Simulation summary

- ordered WAl$_{0.5}$In$_{0.5}$S$_4$ (space group Cm, monoclinic): DFT (r2SCAN) volume 20.1 Å³ per atom